DFT results

monoclinic HfO2, Te-for-O substitution (Te_O), 4-coordinate O site, mean O–Hf bond length 2.20 Å, spin-only moments 0 μB (charge +6) and 1 μB (charge +5) by DD-r²SCAN (remark: it has rearranged away from the named sites; one charge is never the lowest (negative U); an unsure charge correction; one vibration describes it poorly; such barriers missed their lab check, and real ones can be far lower) -> ΔEb for e⁻ capture (Marcus), initial charge state +6 1.03 eV
Si, complex of S on a lattice site and a N interstitial defect (S_Si–N_i), total magnetization (μB): 0 for q = +1, 1 for q = 0 by HISS (remark: depends on the cell's size; such barriers missed their lab check, and real ones can be far lower) -> ΔEb for e⁻ capture (Marcus), initial charge state +1 0.00 eV
sapphire (Al2O3), Ir-for-Al substitution (Ir_Al), total magnetization (μB): 2 for q = +2, 1 for q = +1 by HISS (remark: such barriers missed their lab check, and real ones can be far lower) -> Marcus hole-capture barrier, q = +1 0.03 eV
GaN, Mo interstitial defect (Mo_i), total magnetization (μB): 3 for q = +3, 2 for q = +2 by r2SCAN (remark: such barriers missed their lab check, and real ones can be far lower) -> ΔEb for e⁻ capture (Marcus), initial charge state +3 0.14 eV, classical barrier for hole capture at charge state +2 (configuration-coordinate diagram) 0.03 eV, Marcus hole-capture barrier, q = +2 0.03 eV
α-quartz SiO2, Se-for-O substitution (Se_O), total spin moment of 1 μB in the -1 charge state and 0 μB in the -2 charge state, with a metastable structure in the -2 charge state by r2SCAN (remark: one charge is never the lowest (negative U); it has rearranged away from the named sites; other motions may carry the capture; one vibration describes it poorly; one charge would lose its carrier to a band; from an extrapolated curve; such barriers missed their lab check, and real ones can be far lower) -> Marcus hole-capture barrier, q = -2 1.87 eV
beta-Si3N4 in P6_3/m, vacancy on the N sublattice (V_N), 3-coordinate N site, mean N–Si bond length 1.73 Å, spin-only moments 1 μB (charge +2) and 0 μB (charge +1) by HSE06 (remark: one charge is never the lowest (negative U); from an extrapolated curve; such barriers missed their lab check, and real ones can be far lower) -> Marcus hole-capture barrier, q = +1 0.33 eV
zinc-blende Si0.5Ge0.5, N-for-Si substitution (N_Si), ordered alloy, total magnetic moment 0 μB for q = +1 and 1 μB for q = 0 by HISS (remark: such barriers missed their lab check, and real ones can be far lower) -> ΔEb for e⁻ capture (Marcus), initial charge state +1 1.62 eV
4H-SiC in P63mc, B on Si's site next to a vacancy of Si, on the hexagonal site of Si and the hexagonal site of Si, net spin 3 μB at charge -2 and 2 μB at charge -3, in a metastable form at charge -3 by DD-r²SCAN (remark: the spin is unsure; the pair isn't bound at some charges; such barriers missed their lab check, and real ones can be far lower) -> ΔEb for e⁻ capture (Marcus), initial charge state -2 0.04 eV
InGaZnO4 in P2/m, oxygen divacancy (V_O–V_O), no cation disorder, O site with first shell of 1 Ga + 3 In at mean distance 2.15 Å and O site with first shell of 1 Ga + 3 In at mean distance 2.15 Å, net spin moment 1 μB in charge state +3 and 0 μB in charge state +2 by HISS (remark: one charge is never the lowest (negative U); an unsure charge correction; such barriers missed their lab check, and real ones can be far lower) -> ΔEb for e⁻ capture (Marcus), initial charge state +3 0.16 eV, classical barrier for hole capture at charge state +2 (configuration-coordinate diagram) 0.18 eV, Marcus hole-capture barrier, q = +2 0.19 eV